DFT results

| compound | case | functional | remark | result |
|---|---|---|---|---|
| In-Ga-Zn oxide (amorphous, 1:3:6 metal atomic ratio) | Ga atom (bonded to 4 O; 3.81 Å from the defect) at an O vacancy (charge 0; the missing O was bonded to 1 Ga and 3 Zn; nearest metals Zn at 1.5 Å, Ga at 1.5 Å, Zn at 2.0 Å, Zn at 2.3 Å and Zn at 3.4 Å) | r²SCAN | such values missed their lab check; a learned potential made the glass | quadrupole coupling C_Q of ⁷¹Ga 16.3 MHz; field-gradient asymmetry η 0.28 |
| monoclinic (P21/c) HfO2 with La on 6.25% of the cation sites and compensating vacancies on 1.56% of the O sites | clamped to the polar phase's (111) plane at -3% biaxial strain, in its own lowest orientation, one quasi-random Hf30La2O63 cell | r²SCAN+rVV10 | - | mean Born effective charge of La 4.32 e; mean Born effective charge of Hf 5.14 e; mean Born effective charge of O -2.58 e |
| SiO2 (amorphous, dried, strained and exposed Si, free OH: 1.4/nm²) | F atom (in ClF; bonded to Cl) of reacted ClF3 (split into ClFO (with O from the slab, with no bond to the surface) and 2 × F (on Si)), surface concentration Γ = 0.69 nm⁻² | r²SCAN ΔSCF on r²SCAN+rVV10 geometries | not checked against measurements; one small patch, and a learned potential made the glass; the surface is metastable, as it has a lower form; other products may be lower | initial-state part of the F 1s shift (relative to F bonded to Cl in gaseous ClF3, the mean over its unlike such atoms) 0.53 eV |
| isolated Ti⁰–Co⁰ atom pair | lowest-energy electronic solution found, vs. two non-interacting atoms | scalar-relativistic CCSD(T) | not checked against measurements; less sure, as one determinant describes the pair poorly | interaction energy (1.2 Å apart) 15.49 eV; interaction energy (1.3 Å apart) 7.425 eV; interaction energy (1.5 Å apart) 0.355 eV; interaction energy (1.6 Å apart) -0.675 eV |